Computed values

Compound & Case & Theory & Remark & Principal ¹⁴N hyperfine value (smallest in size) [MHz] & Principal ¹⁴N hyperfine value (middle in size) [MHz] & Principal ¹⁴N hyperfine value (largest in size) [MHz] & Core-polarization part of the isotropic ¹⁴N hyperfine coupling [MHz] \\
\hline
β-Si3N4 & Ge at the N position, charge 0, spin 1/2, on the N site with 3 Si at a mean 1.73 Å, about C3h symmetry, nucleus: N with 3 Si at 1.76 Å, 2.84 Å from the atom with the most spin, mean of 2 alike & HSE06 & this charge is never the stable one & 17.7 & 17.7 & 31.6 & -4.34 \\